{"compound": "low-density a-InGaZnO4 (ρ = 4.75 g/cm³)", "system": "O atom (bonded to 1 Ga and 2 Zn at 1.78 to 2.01 Å), quenched, defect-free, sample ID 6", "method": "LAK on r2SCAN geometries", "remark": "such values missed their lab check; a learned potential made the glass", "¹⁷O NMR quadrupolar coupling parameter C_Q [MHz]": 4.44}